orthorhombic SrPb6Cu2S8 (space group C222, orthorhombic) was studied in DFT (r2SCAN), where its heat of formation equals -0.76 eV atom⁻¹.

Within DFT (r2SCAN), tetragonal AlCr4Te4 (space group I4/m, tetragonal) is found to have a heat of formation of -0.23 eV atom⁻¹.

Within DFT (r2SCAN), cubic TiFe3Co8Si4 (space group Pm-3m, cubic) is found to have a heat of formation of -0.47 eV atom⁻¹.

trigonal Ti8B16H (space group P3m1, trigonal) was studied in DFT (r2SCAN), where its heat of formation equals -1.01 eV atom⁻¹.

In23MoAs7Te24Se (space group Cm) was studied in r2SCAN+rVV10, where its heat of formation equals -0.35 eV atom⁻¹.

Within DFT (r2SCAN), orthorhombic Hf4Si2As6H (space group Cmm2, orthorhombic) (spin-unpolarized) is found to have a heat of formation of -0.67 eV atom⁻¹.

Within DFT (r2SCAN), hexagonal Ti2Nb3Ga3 (space group P6_3/mcm, hexagonal) is found to have a heat of formation of -0.41 eV atom⁻¹.

Within DFT (r2SCAN), orthorhombic HfTaSi (space group Pnma, orthorhombic) is found to have a heat of formation of -0.74 eV atom⁻¹.

Tl3MgCdTa3O14 (space group R-3m) was studied in r2SCAN+rVV10, where its heat of formation equals -2.18 eV atom⁻¹.

rhombohedral Mn3CoSi4 (space group R3, rhombohedral) was studied in DFT (r2SCAN), where its heat of formation equals -0.34 eV atom⁻¹.

Within r2SCAN+D4, monoclinic Li6AlTa24Se49 (space group Cm, monoclinic) is found to have a heat of formation of -1.01 eV atom⁻¹.

Within DFT (r2SCAN), RuIr3 (space group P63/mmc) is found to have a heat of formation of 0.00 eV atom⁻¹.

Within DFT (r2SCAN), LaRh3O6 (space group C2/m) is found to have a heat of formation of -1.62 eV atom⁻¹.

Within DFT (PBEsol), tetragonal Sr15Ti16N32 (space group P4mm, tetragonal) is found to have a heat of formation of -1.42 eV atom⁻¹.

Within r2SCAN+rVV10, orthorhombic CuMg2AlSe4 (space group Pmn2_1, orthorhombic) is found to have a heat of formation of -1.08 eV atom⁻¹.

RhPdAl2 (space group R-3m) was studied in DFT (r2SCAN), where its heat of formation equals -0.99 eV atom⁻¹.

Within r2SCAN+U+rVV10, CuAlO(AsO4) (space group P21/m) is found to have a heat of formation of -1.84 eV atom⁻¹.

Within DFT (r2SCAN), rhombohedral AlCrO3 (space group R32, rhombohedral) is found to have a heat of formation of -2.85 eV atom⁻¹.

In experiments on CsC8 (phase not stated), the formation enthalpy is -20.2 kcal/mol, or -0.0973 eV/atom (298 K). CsC8 (space group P63/mmc) was studied in DFT (r2SCAN), where its heat of formation equals -0.06 eV atom⁻¹.

Within DFT (r2SCAN), orthorhombic Co2NiGe3 (space group Cmmm, orthorhombic) is found to have a heat of formation of -0.10 eV atom⁻¹.

Within r2SCAN+rVV10, monoclinic AuRh2S4 (space group P2/m, monoclinic) is found to have a heat of formation of -0.37 eV atom⁻¹.

CaThC3 (space group Cmcm) was studied in DFT (r2SCAN), where its heat of formation equals -0.16 eV atom⁻¹.

Within DFT (r2SCAN), Mg2GeS4 (space group Fd-3m) is found to have a heat of formation of -1.06 eV atom⁻¹.

Within DFT (r2SCAN), orthorhombic Sc2ZrCo (space group Pnma, orthorhombic) is found to have a heat of formation of -0.12 eV atom⁻¹.